alpha-lithium iodate
functional: PET-MAD-S 1.6+D3(BJ) (machine-learned potential)
κ$_{l}$,avg (300 K): 2.895 W m⁻¹ K⁻¹
κ$_{L}$ perpendicular to c at 300 K: 2.770 W m⁻¹ K⁻¹
c-axis component of the lattice thermal conductivity tensor at 300 K: 3.145 W m⁻¹ K⁻¹
isotopically pure lattice thermal conductivity κ$_{pure}$ at 300 K, averaged over x, y and z: 2.902 W m⁻¹ K⁻¹
measured: thermal conductivity 1.27 W/(m K) (α, single crystal, in the basal plane), thermal conductivity 0.65 W/(m K) (along c, 300 K)

Ti2Pt2S6TeSe (Cm)
functional: r²SCAN+D3(BJ)
remark: doubtful: the gap is so narrow that the bands may be inverted
orientationally averaged effective hole mass (harmonic average): 0.682 mₑ